- CoNiPt2 in No. 65: DFT (r2SCAN) (remark: doubtful: it includes the strain energy of another functional's geometry) enthalpy of formation -0.14 eV per atom